First-principles data

Q: What does PET-OMat-S (machine-learned potential) give for CaCuZn<sub>2</sub>Se<sub>4</sub> [I-42m, tetragonal]?
A: The elastic stiffness constant C<sub>44</sub> is 8.49 GPa, the ν (Hill average) is 0.443, the isotropic aggregate V<sub>P</sub> is 3.576 km/s, the polycrystalline transverse sound velocity is 1.145 km/s and the elastic-constant Debye temperature T<sub>D</sub> is 131.7 K.

Q: What does SevenNet-0+D3(BJ) (machine-learned potential) give for Mg2InSbO6 [R3]?
A: The elastic stiffness constant C<sub>44</sub> is 69.91 GPa, the ν (Hill average) is 0.300, the isotropic aggregate V<sub>P</sub> is 6.689 km/s, the polycrystalline transverse sound velocity is 3.578 km/s and the elastic-constant Debye temperature T<sub>D</sub> is 528.6 K.

Q: What does SevenNet-0 (machine-learned potential) give for Cd7BeS6Se2 [P3m1]?
A: The elastic stiffness constant C<sub>44</sub> is 7.97 GPa, the ν (Hill average) is 0.402, the isotropic aggregate V<sub>P</sub> is 3.815 km/s, the polycrystalline transverse sound velocity is 1.547 km/s and the elastic-constant Debye temperature T<sub>D</sub> is 177.1 K.

Task: estimate the PET-OMAD-S (machine-learned potential) result for In3Ga4P6As [R3m].
Answer: elastic stiffness constant C<sub>44</sub> 30.26 GPa, ν (Hill average) 0.285, Vickers hardness predicted by an empirical model 5.259 GPa, isotropic aggregate V<sub>P</sub> 5.011 km/s, polycrystalline transverse sound velocity 2.748 km/s and elastic-constant Debye temperature T<sub>D</sub> 321.9 K

Q: What does MACE-MPA-0 (machine-learned potential) give for VNb<sub>5</sub>Sn<sub>2</sub> [P-4m2, tetragonal]?
A: The elastic stiffness constant C<sub>44</sub> is 61.52 GPa, the ν (Hill average) is 0.298, the isotropic aggregate V<sub>P</sub> is 5.107 km/s, the polycrystalline transverse sound velocity is 2.738 km/s and the elastic-constant Debye temperature T<sub>D</sub> is 343.6 K.

Q: What does LDA give for AgPd2Zn [Fm-3m] (started as Fm-3m)?
A: The elastic stiffness constant C<sub>44</sub> is 76.70 GPa and the ν (Hill average) is 0.420.

Q: What does rigid-ion Morse (force field) give for Zn<sub>2</sub>CrAl<sub>3</sub>O<sub>8</sub> [R-3m, rhombohedral]?
A: The elastic stiffness constant C<sub>44</sub> is 75.19 GPa, the ν (Hill average) is 0.326, the isotropic aggregate V<sub>P</sub> is 8.291 km/s, the polycrystalline transverse sound velocity is 4.216 km/s and the elastic-constant Debye temperature T<sub>D</sub> is 661.8 K.

Q: What does MACE-MPA-0 (machine-learned potential) give for Fe3Co2Pd [P-3m1]?
A: The elastic stiffness constant C<sub>44</sub> is 61.55 GPa, the ν (Hill average) is 0.341, the isotropic aggregate V<sub>P</sub> is 5.684 km/s, the polycrystalline transverse sound velocity is 2.789 km/s and the elastic-constant Debye temperature T<sub>D</sub> is 401.8 K.

Task: estimate the PET-OMat-S (machine-learned potential) result for Ta6Pt7 [R-3m].
Answer: elastic stiffness constant C<sub>44</sub> 14.26 GPa, ν (Hill average) 0.392, isotropic aggregate V<sub>P</sub> 4.081 km/s, polycrystalline transverse sound velocity 1.723 km/s and elastic-constant Debye temperature T<sub>D</sub> 226.0 K

Q: What does HSE06 give for Ru<sub>2</sub>NiSnSi<sub>2</sub> [P4/mmm, tetragonal] (at the lattice parameters of Ru<sub>2</sub>NiGeSi<sub>2</sub>) (remark: doubtful: a control may not isolate what it is meant to, or may not be quite as described)?
A: The elastic stiffness constant C<sub>44</sub> is 89.75 GPa.

Q: What does SevenNet-0 (machine-learned potential) give for SrMnGa [P4/nmm, tetragonal]?
A: The elastic stiffness constant C<sub>44</sub> is 15.47 GPa, the ν (Hill average) is 0.329, the isotropic aggregate V<sub>P</sub> is 3.154 km/s, the polycrystalline transverse sound velocity is 1.591 km/s and the elastic-constant Debye temperature T<sub>D</sub> is 181.6 K.

Task: estimate the MACE-MPA-0 (machine-learned potential) result for MgSc2GeO6 [R3] (on the lattice of MgSc2HfO6).
Answer: elastic stiffness constant C<sub>44</sub> 59.18 GPa, ν (Hill average) 0.231, isotropic aggregate V<sub>P</sub> 7.020 km/s, polycrystalline transverse sound velocity 4.153 km/s and elastic-constant Debye temperature T<sub>D</sub> 600.5 K

Q: What does PET-MAD-S 1.6 (machine-learned potential) give for RaPbCl<sub>6</sub> [R-3, rhombohedral]?
A: The elastic stiffness constant C<sub>44</sub> is 10.66 GPa, the ν (Hill average) is 0.291, the isotropic aggregate V<sub>P</sub> is 2.622 km/s, the polycrystalline transverse sound velocity is 1.424 km/s and the elastic-constant Debye temperature T<sub>D</sub> is 154.2 K.

Q: What does PET-OMat-S (machine-learned potential) give for MnFe<sub>5</sub>Al<sub>4</sub> [P4/mmm, tetragonal]?
A: The elastic stiffness constant C<sub>44</sub> is 140.4 GPa, the ν (Hill average) is 0.272, the isotropic aggregate V<sub>P</sub> is 6.859 km/s, the polycrystalline transverse sound velocity is 3.837 km/s and the elastic-constant Debye temperature T<sub>D</sub> is 561.1 K.

Q: What does PBEsol give for NaGaTe₂ [I4/mcm]?
A: The elastic stiffness constant C<sub>44</sub> is 11.29 GPa and the ν (Hill average) is 0.322.

Q: What does MACE-MPA-0 (machine-learned potential) give for MgCd<sub>2</sub>Zn<sub>2</sub>O<sub>5</sub> [I-4m2, tetragonal]?
A: The elastic stiffness constant C<sub>44</sub> is 43.14 GPa, the ν (Hill average) is 0.371, the isotropic aggregate V<sub>P</sub> is 5.185 km/s, the polycrystalline transverse sound velocity is 2.349 km/s and the elastic-constant Debye temperature T<sub>D</sub> is 326.7 K.

Task: estimate the MACE-MPA-0 (machine-learned potential) result for Cr3B2 [P4/mbm].
Answer: elastic stiffness constant C<sub>44</sub> 222.6 GPa, ν (Hill average) 0.231, isotropic aggregate V<sub>P</sub> 9.307 km/s, polycrystalline transverse sound velocity 5.503 km/s and elastic-constant Debye temperature T<sub>D</sub> 876.5 K

Q: What does SevenNet-0 (machine-learned potential) give for Sr<sub>3</sub>In<sub>2</sub>O<sub>5</sub>Se [P4/mmm, tetragonal]?
A: The elastic stiffness constant C<sub>44</sub> is 6.95 GPa, the ν (Hill average) is 0.401, the isotropic aggregate V<sub>P</sub> is 4.087 km/s, the polycrystalline transverse sound velocity is 1.664 km/s and the elastic-constant Debye temperature T<sub>D</sub> is 213.6 K.

Q: What does SevenNet-0 (machine-learned potential) give for Y<sub>4</sub>Ru<sub>2</sub>NiGa [R-3m, rhombohedral]?
A: The elastic stiffness constant C<sub>44</sub> is 27.65 GPa, the ν (Hill average) is 0.366, the isotropic aggregate V<sub>P</sub> is 4.180 km/s, the polycrystalline transverse sound velocity is 1.921 km/s and the elastic-constant Debye temperature T<sub>D</sub> is 235.8 K.

Q: What does PBEsol+SOC give for HfAgZn<sub>2</sub> [Fm-3m, cubic] (at the lattice parameters of LaAgZn<sub>2</sub>)?
A: The elastic stiffness constant C<sub>44</sub> is 20.07 GPa, the ν (Hill average) is 0.330, the isotropic aggregate V<sub>P</sub> is 2.393 km/s, the polycrystalline transverse sound velocity is 1.205 km/s and the elastic-constant Debye temperature T<sub>D</sub> is 148.6 K.

Task: estimate the PET-OMAD-S (machine-learned potential) result for Al<sub>4</sub>BSb<sub>5</sub> [I-4m2, tetragonal].
Answer: elastic stiffness constant C<sub>44</sub> 39.24 GPa, ν (Hill average) 0.267, Vickers hardness predicted by an empirical model 4.664 GPa, isotropic aggregate V<sub>P</sub> 4.630 km/s, polycrystalline transverse sound velocity 2.610 km/s and elastic-constant Debye temperature T<sub>D</sub> 289.4 K

Task: estimate the PET-OMat-S (machine-learned potential) result for Cu<sub>6</sub>MgGe [P4/mmm, tetragonal].
Answer: elastic stiffness constant C<sub>44</sub> 65.46 GPa, ν (Hill average) 0.367, isotropic aggregate V<sub>P</sub> 4.548 km/s, polycrystalline transverse sound velocity 2.087 km/s and elastic-constant Debye temperature T<sub>D</sub> 297.9 K

Q: What does MACE-MPA-0 (machine-learned potential) give for Ta<sub>3</sub>WTi<sub>2</sub>C<sub>6</sub> [P-3m1, trigonal]?
A: The elastic stiffness constant C<sub>44</sub> is 224.5 GPa, the ν (Hill average) is 0.256, the isotropic aggregate V<sub>P</sub> is 7.181 km/s, the polycrystalline transverse sound velocity is 4.115 km/s and the elastic-constant Debye temperature T<sub>D</sub> is 616.9 K.

Q: What does PBEsol give for Sc2RuPd [Fm-3m]?
A: The elastic stiffness constant C<sub>44</sub> is 58.14 GPa, the ν (Hill average) is 0.328, the isotropic aggregate V<sub>P</sub> is 5.413 km/s, the polycrystalline transverse sound velocity is 2.737 km/s and the elastic-constant Debye temperature T<sub>D</sub> is 359.0 K.

Q: What does Stillinger-Weber (force field) give for Cd<sub>4</sub>Zn<sub>4</sub>Se<sub>7</sub>Te [P3m1, trigonal]?
A: The elastic stiffness constant C<sub>44</sub> is 22.41 GPa, the ν (Hill average) is 0.298, the isotropic aggregate V<sub>P</sub> is 4.159 km/s, the polycrystalline transverse sound velocity is 2.233 km/s and the elastic-constant Debye temperature T<sub>D</sub> is 251.5 K.

Q: What does PET-OMat-S (machine-learned potential) give for Ni<sub>9</sub>In<sub>2</sub>GaN<sub>3</sub> [P-3m1, trigonal]?
A: The elastic stiffness constant C<sub>44</sub> is 67.76 GPa, the ν (Hill average) is 0.359, the isotropic aggregate V<sub>P</sub> is 5.444 km/s, the polycrystalline transverse sound velocity is 2.556 km/s and the elastic-constant Debye temperature T<sub>D</sub> is 381.9 K.

Q: What does MACE-MPA-0 (machine-learned potential) give for Sc<sub>5</sub>Ag<sub>4</sub>Al [P4/mmm, tetragonal]?
A: The elastic stiffness constant C<sub>44</sub> is 52.52 GPa, the ν (Hill average) is 0.283, the isotropic aggregate V<sub>P</sub> is 4.573 km/s, the polycrystalline transverse sound velocity is 2.515 km/s and the elastic-constant Debye temperature T<sub>D</sub> is 306.4 K.

Q: What does PET-OMat-S (machine-learned potential) give for La2FeIr4Ga3 [P-4m2] (remark: not the ground state)?
A: The elastic stiffness constant C<sub>44</sub> is 33.17 GPa, the ν (Hill average) is 0.379, the isotropic aggregate V<sub>P</sub> is 3.918 km/s, the polycrystalline transverse sound velocity is 1.731 km/s and the elastic-constant Debye temperature T<sub>D</sub> is 218.2 K.

Q: What does SevenNet-0 (machine-learned potential) give for RbNaIrF6 [P312]?
A: The elastic stiffness constant C<sub>44</sub> is 8.99 GPa, the ν (Hill average) is 0.335, the isotropic aggregate V<sub>P</sub> is 2.802 km/s, the polycrystalline transverse sound velocity is 1.397 km/s and the elastic-constant Debye temperature T<sub>D</sub> is 174.7 K.

Task: estimate the PET-OMAD-S (machine-learned potential) result for In4Al3P6Sb [R3m].
Answer: elastic stiffness constant C<sub>44</sub> 26.49 GPa, ν (Hill average) 0.302, Vickers hardness predicted by an empirical model 4.603 GPa, isotropic aggregate V<sub>P</sub> 5.103 km/s, polycrystalline transverse sound velocity 2.717 km/s and elastic-constant Debye temperature T<sub>D</sub> 311.8 K

Task: estimate the MACE-MPA-0 (machine-learned potential) result for Mn<sub>4</sub>Fe<sub>2</sub>PtNi<sub>3</sub> [P4mm, tetragonal].
Answer: elastic stiffness constant C<sub>44</sub> 125.6 GPa and ν (Hill average) 0.316

Q: What does MACE-MPA-0 (machine-learned potential) give for MgHg<sub>5</sub>S<sub>3</sub>Te<sub>3</sub> [P3m1, trigonal]?
A: The elastic stiffness constant C<sub>44</sub> is 12.16 GPa, the ν (Hill average) is 0.342, the isotropic aggregate V<sub>P</sub> is 2.964 km/s, the polycrystalline transverse sound velocity is 1.453 km/s and the elastic-constant Debye temperature T<sub>D</sub> is 153.5 K.